Calculations on a (310)-oriented tetragonal SiS2 surface in I-42d with r2SCAN+rVV10 yield a surface energy γ of 0.8 J/m2.

Calculations on a (10-14)-oriented SrMg2Mo3O12 surface in R-3c with DFT-r2SCAN yield a surface energy γ of 0.4 J/m2.

With r2SCAN+rVV10, we obtain for the (11-24) surface of InTe in P63/mmc a surface energy γ of 0.5 J/m2.

Calculations on a (103)-oriented Ag2ZnSnS4 surface in I-42m with r2SCAN+rVV10 yield a surface energy γ of 0.6 J/m2.

Calculations on a (331)-oriented TiPdPb surface in Fmm2 with DFT-r2SCAN (remark: may be polar) yield a surface energy γ of 1.4 J/m2.

Calculations on a (11-20)-oriented Rb2Na2Sn2Sb2BrCl surface in P-3m1 with r2SCAN+rVV10 yield a surface energy γ of 0.5 J/m2.

With r2SCAN+rVV10, we obtain for the (100) surface of AcSb in Fm-3m a surface energy γ of 0.6 J/m2.

With DFT-r2SCAN, we obtain for a (210)-oriented AgHg3 surface in Pm-3m a surface energy γ of 0.2 J/m2.

Calculations on a (100)-oriented HfSiO4 surface in I4_1/amd with DFT-r2SCAN yield a surface energy γ of 1.2 J/m2.

With r2SCAN+rVV10, we obtain for a (201)-oriented Zn(C2H3O2)2·2H2O surface in C2/c a surface energy γ of 0.2 J/m2.

With r2SCAN+U, we obtain for a (40-1)-oriented FeNbO4 surface in C2/m a surface energy γ of 0.8 J/m2.

With r2SCAN+rVV10, we obtain for a (001)-oriented AgInSnSe4 surface in I-4 (remark: may be polar) a surface energy γ of 0.5 J/m2.

Calculations on a (0001)-oriented CsAu4 surface in P-6m2 with r2SCAN+rVV10 yield a surface energy γ of 0.3 J/m2.

With DFT-r2SCAN, we obtain for a (110)-oriented Ag2NiO3 surface in Cm (treated as non-magnetic) a surface energy γ of 0.8 J/m2.

Calculations on a (11-1)-oriented AuSbTe surface in C2/m with r2SCAN+rVV10 yield a surface energy γ of 0.4 J/m2.

With DFT-r2SCAN, we obtain for the (10-17) surface of Zr3Os4Al in R-3m a surface energy γ of 2.8 J/m2.

With DFT-r2SCAN, we obtain for the (10-10) surface of Be3AlN3 in P63/mmc a surface energy γ of 1.6 J/m2.

With DFT-r2SCAN, we obtain for a (131)-oriented RhGa3 surface in Cmcm (remark: perhaps lowered by a distortion) a surface energy γ of 1.2 J/m2.

With DFT-r2SCAN, we obtain for the (01-14) surface of La3Sc3Sb5Te in P3m1 a surface energy γ of 0.5 J/m2.

Calculations on a (101)-oriented SiTe2 surface in I-42d with DFT-r2SCAN yield a surface energy γ of 0.4 J/m2.

Calculations on the (103) surface of Cd2OSe in I-42d with DFT-r2SCAN yield a surface energy γ of 0.6 J/m2.

With r2SCAN+rVV10, we obtain for the (121) surface of LiGaGeSe4 in I-4 a surface energy γ of 0.7 J/m2.

Calculations on a (110)-oriented BaBiO3 surface in Pm-3m with r2SCAN+rVV10 yield a surface energy γ of 0.7 J/m2.

Calculations on a (210)-oriented Sc3AgN surface in Pm-3m with DFT-r2SCAN yield a surface energy γ of 1.6 J/m2.

Calculations on a (001)-oriented W2Mo5Tc4RuAl2 surface in P4/mmm with DFT-PBEsol yield a surface energy γ of 2.4 J/m2.

With DFT-r2SCAN, we obtain for a (211)-oriented NiO2 surface in Fd-3m (treated as non-magnetic) (remark: may be polar) a surface energy γ of 1.9 J/m2.

With DFT-r2SCAN, we obtain for a (201)-oriented Li2Ba4SrGa2P4H2S2 surface in Pc a surface energy γ of 0.4 J/m2.

With DFT-r2SCAN, we obtain for a (0001)-oriented Ba4Pt11In surface in R3m a surface energy γ of 0.8 J/m2.

With DFT-r2SCAN, we obtain for a (213)-oriented CaAg2Si2 surface in I4/mmm a surface energy γ of 1.1 J/m2.

Calculations on a (10-11)-oriented CaPb5 surface in P-3m1 with DFT-r2SCAN yield a surface energy γ of 0.4 J/m2.

With DFT-r2SCAN, we obtain for a (100)-oriented AlGeTaO6 surface in P4_2nm a surface energy γ of 1.4 J/m2.

With DFT-r2SCAN, we obtain for the (11-20) surface of V3WN4 in P-6m2 a surface energy γ of 3.1 J/m2.